Simulation summary

Within PBEsol0, Be1 Se1 Te1 Zn1 in R3m is found to have a mean atomic volume of 22.0 Å3/atom.

Within HSE06, Sb2 U1 in P4/nmm (uniaxial [110] strain of +1%) is found to have a theoretical band gap of 0.00 eV. In the lab, unstrained Sb2 U1 (P4/nmm) shows a band gap of 0 eV (a metal, no gap).

Within BEEF-vdW, CoCuAl2 in P4/mmm (on the lattice of RuCuAl2) is found to have a density of states within about 0.2 eV of the Fermi energy of 0.344 states/eV per atom, a Fermi-surface average of vF of 6.455 10⁵ m/s, a spin polarization around the Fermi energy of -9.60 % and a largest local magnetic moment (spin contribution) of 0.749 μ_B.

Al7 Nb2 Ni2 Ta1 in Cm (at a pressure of 16 GPa) was studied in rMS-RPBEl, where its density of states within about 0.4 eV of the Fermi energy equals 0.541 states/eV per atom.

WPt2Co in Cmcm (at 2 GPa) was studied in r2SCAN+rVV10, where its density of states within about 0.2 eV of the Fermi energy equals 0.829 states/eV per atom, its spin polarization around the Fermi energy equals -10.31 % and its largest local magnetic moment (spin contribution) equals 1.794 μ_B.

Within r²SCAN, N2 Ti1 Zr1 in C2 (-4.5% biaxial strain in (010), no Poisson relaxation) is found to have an average nearest-neighbor distance of 2.084 Å, a shortest center-to-vertex distance in the Ti coordination polyhedron of 2.043 Å and a longest Ti–X distance (X = first-shell neighbor) of 2.209 Å.

Within r²SCAN, Ga1 In4 P4 Sb1 in R3m is found to have an a-axis length of 4.198 Å, a lattice parameter c of 51.81 Å, a crystallographic density Dx of 4.880 g/cm³ and an average nearest-neighbor distance of 2.528 Å.

Fe5 In1 S8 in C2/m was studied in HSE06 (remark: doubtful), where its net spin moment equals 0.07 μB per atom.

Within HSE06+BSE, Cs2 Hf1 Na2 Te4 in C222 is found to have a binding energy Eb of the lowest-energy direct exciton of 0.974 eV and a first bright exciton energy EX of 2.233 eV.

Within PBEsol, NbSn2 in Fddd (at 3 GPa) is found to have a density of states within about 0.4 eV of the Fermi energy of 0.517 states/eV per atom.

Within LDA, Co3 Cu1 Nb2 in R-3m ((10-10) in-plane biaxial strain of +1%) is found to have a density of states within about 0.2 eV of the Fermi energy of 1.437 states/eV per atom.

Within MACE-MPA-0+D3(BJ) (machine-learned potential), Au1 Bi2 Cu1 O2 S2 in P-4m2 is found to have a mean atomic volume of 16.7 Å3/atom.

Within PET-OMat-S (machine-learned potential), Ir1 Li1 Mn1 O6 in P-31c is found to have a speed of sound (shear waves, polycrystal) of 2.309 km s⁻¹ and a θD from elastic constants of 341.9 K.

Within PBEsol+SOC, Ag2 Si2 U1 in I4/mmm is found to have a theoretical band gap of 0.00 eV.

Within r2SCAN+rVV10, Mg8TiSi3O16 in Pm (remark: doubtful: it includes the strain energy of another functional's geometry) is found to have a formation energy per atom of -3.17 eV atom⁻¹.

Cd1 Mg4 Se3 Te2 in Cm was studied in r²SCAN, where its bulk modulus B equals 44 GPa.

Hf1 Nb1 Se8 Zr2 in I4/mmm was studied in PBEsol, where its formation energy per atom equals -0.84 eV atom⁻¹.

Cd1 S3 Se1 Sn3 in R3m was studied in r²SCAN, where its crystallographic density Dx equals 5.528 g/cm³, its average nearest-neighbor distance equals 2.864 Å, its a-axis length equals 4.097 Å, its lattice parameter c equals 39.90 Å and its mean bond length between the Sn site and its 6 nearest neighbours equals 2.928 Å.

Ge14 Si1 Sn1 in R3m was studied in SOGGA11 (remark: doubtful: it includes the strain energy of another functional's geometry), where its formation energy per atom equals 0.03 eV atom⁻¹.

Cu2 Nb1 Rh2 W1 in Imm2 was studied in SevenNet-l3i5 (machine-learned potential), where its mean atomic volume equals 14.5 Å3/atom.

Within rev-vdW-DF2, Re1 S6 Se2 Sn3 in Pm is found to have a density of states within about 0.4 eV of the Fermi energy of 0.320 states/eV per atom, a spin polarization around the Fermi energy of 4.26 % and a largest local magnetic moment (spin contribution) of 0.679 μ_B.

Within r²SCAN, Ta3Ga4 in Immm is found to have a density of states within about 0.2 eV of the Fermi energy of 0.451 states/eV per atom.

Within PBEsol+DMFT, Al2 Au2 Co1 in I4/mmm is found to have a theoretical band gap of 0.00 eV.

Within PBEsol, Mg1 O2 Zn1 in C2/m is found to have a mean atomic volume of 9.5 Å3/atom.